DFT results

We ran HSE06 on r2SCAN geometries on a Zn atom (neighbours O at 1.85, 1.90 and 2.04 Å; nearest metal Ga at 3.15 Å; 1.81 Å from the defect) at an O vacancy (charge +2; the missing O was bonded to 2 In, 1 Ga and 1 Zn; nearest metals Zn at 1.8 Å, Ga at 2.5 Å, In at 2.6 Å, In at 2.7 Å and Zn at 3.5 Å) in a-InGaZnO (In:Ga:Zn = 4:2:3) (remark: such values missed their lab check; a learned potential made the glass; the structure isn't a minimum in HSE06) and found that its ⁶⁷Zn NQCC (C_Q) is 49.6 MHz and its quadrupolar asymmetry parameter ηQ is 0.83.